DFT results

Sr$_{3}$HfV$_{2}$O$_{9}$ (C2, monoclinic) was studied in r2SCAN+U, where its electron effective mass m$_{e}$* along the b direction equals 0.67 m0 and its effective electron mass at 21° to the [101] direction equals 2.1 m0.

Within r2SCAN+rVV10, PbGa$_{2}$PaBr$_{8}$ (P2/m, monoclinic) is found to have an effective electron mass at 4° to the [10$\bar{1}$] direction of 4.3 m0, an electron effective mass m$_{e}$* along the b direction of 18 m0 and an effective electron mass at 6° to the [101] direction of 25 m0.

NiFeGaO$_{4}$ (Imma, orthorhombic) was studied in r2SCAN+U, where its conduction-band effective mass along a equals 4.8 m0, its electron effective mass along [001] equals 7.1 m0 and its electron effective mass m$_{e}$* along the b direction equals 11 m0.

LaTaON$_{2}$ (Pmc2$_{1}$, orthorhombic) was studied in r2SCAN meta-GGA, where its conduction-band effective mass along a equals 0.38 m0, its electron effective mass m$_{e}$* along the b direction equals 0.79 m0 and its electron effective mass along [001] equals 0.94 m0.

BaIn$_{2}$Se$_{4}$ (Fddd, orthorhombic) was studied in r2SCAN+rVV10, where its conduction-band effective mass along a equals 0.17 m0, its electron effective mass along [001] equals 0.35 m0 and its electron effective mass m$_{e}$* along the b direction equals 0.36 m0.

Within r2SCAN meta-GGA, Zr$_{2}$N$_{2}$Se (P6$_{3}$/mmc, hexagonal) is found to have a m$_{e}$* in the ab plane of 0.35 m0 and an electron effective mass along [001] of 0.78 m0.

Within r2SCAN meta-GGA, Pb4FeSb6S14 (P21/c) is found to have a conduction-band effective mass along a of 0.26 m0, an electron effective mass m$_{e}$* along the b direction of 2.5 m0 and an effective electron mass along c* of 8.7 m0.

Within r2SCAN+rVV10, RbRe$_{2}$O$_{2}$F$_{9}$ (P2/c, monoclinic) is found to have an electron effective mass m$_{e}$* along the b direction of 20 m0 and an effective mass m$_{n}$* for electrons 3° away from the a axis of 30 m0.

BaHo$_{4}$Si$_{5}$O$_{17}$ (P2$_{1}$/m, monoclinic) was studied in r2SCAN meta-GGA, where its effective electron mass at 7° to the [101] direction equals 0.46 m0 and its electron effective mass perpendicular to that direction equals 0.49 m0.

Within r2SCAN+rVV10, C6H15NO4 (P-3) is found to have a m$_{e}$* in the ab plane of 1.4 m0 and an electron effective mass along [001] of 2.1 m0.

Ba$_{7}$Ag(BO$_{3}$)$_{6}$ (P$\bar{1}$, triclinic) was studied in r2SCAN meta-GGA, where its effective electron mass at 3° to the [101] direction equals 3.5 m0, its effective electron mass at 14° to the [011] direction equals 16 m0 and its effective electron mass at 5° to the [110] direction equals 36 m0.

WMo$_{2}$S$_{6}$ (P$\bar{6}$m2, hexagonal) was studied in r2SCAN+rVV10, where its m$_{e}$* in the ab plane equals 0.50 m0 and its electron effective mass along [001] equals 5.4 m0.

Within r2SCAN+rVV10, C$_{14}$H$_{14}$CuN$_{4}$O$_{8}$ (P$\bar{1}$, triclinic) is found to have an effective mass of electrons at an angle of 6° to the crystallographic b axis of 21 m0.

SrSiO$_{3}$ (R$\bar{3}$c, rhombohedral) was studied in r2SCAN meta-GGA, where its m$_{e}$* in the ab plane equals 0.50 m0 and its electron effective mass along [001] equals 0.45 m0.

K$_{3}$CuMg$_{2}$F$_{9}$ (C2/m, monoclinic) was studied in r2SCAN meta-GGA, where its electron effective mass m$_{e}$* along the b direction equals 16 m0.

C12H14BiBr5N2 (P21/c) was studied in r2SCAN+rVV10, where its effective mass m$_{n}$* for electrons 2° away from the a axis equals 1.9 m0, its electron effective mass m$_{e}$* along the b direction equals 4.2 m0 and its electron effective mass m$_{e}$* at 2° from the (001) normal equals 11 m0.

Cs$_{6}$Cd$_{2}$O$_{5}$ (Cm, monoclinic) was studied in r2SCAN+rVV10, where its effective electron mass at 11° to the [101] direction equals 0.38 m0, its electron effective mass m$_{e}$* along the b direction equals 0.45 m0 and its effective electron mass at 10° to the [10$\bar{1}$] direction equals 0.61 m0.

SrEuI$_{2}$F$_{2}$ (P4mm, tetragonal) was studied in r2SCAN+rVV10, where its m$_{e}$* in the ab plane equals 0.64 m0 and its electron effective mass along [001] equals 0.57 m0.

Cu$_{2}$ZnSiTe$_{2}$Se$_{2}$ (Fmm2, orthorhombic) was studied in r2SCAN meta-GGA, where its conduction-band effective mass along a equals 0.19 m0, its electron effective mass m$_{e}$* along the b direction equals 0.28 m0 and its electron effective mass along [001] equals 0.35 m0.

Within r2SCAN+rVV10, Cs$_{2}$RbI$_{3}$ (P$\bar{3}$m1, trigonal) is found to have a m$_{e}$* in the ab plane of 0.36 m0 and an electron effective mass along [001] of 0.35 m0.

Within r2SCAN meta-GGA, Ruddlesden–Popper Li$_{2}$CaTa$_{2}$O$_{7}$ (Pnma, orthorhombic) is found to have a conduction-band effective mass along a of 0.41 m0 and an electron effective mass along [001] of 0.54 m0.

KErP$_{2}$S$_{7}$ (P2$_{1}$/c, monoclinic) was studied in r2SCAN meta-GGA, where its effective mass m$_{n}$* for electrons 5° away from the c axis equals 1.9 m0, its electron effective mass m$_{e}$* along the b direction equals 3.7 m0 and its electron eff. mass (5° off the (100) normal) equals 5.9 m0.

Within r2SCAN meta-GGA, Ba$_{2}$Si$_{3}$O$_{8}$ (P2$_{1}$/c, monoclinic) is found to have an effective mass m$_{n}$* for electrons 17° away from the c axis of 0.44 m0, an electron eff. mass (17° off the (100) normal) of 0.49 m0 and an electron effective mass m$_{e}$* along the b direction of 0.53 m0.

KH$_{2}$PO$_{4}$ (P2$_{1}$/c, monoclinic) was studied in r2SCAN meta-GGA, where its electron effective mass m$_{e}$* along the b direction equals 0.52 m0 and its electron effective mass perpendicular to that direction equals 0.54 m0.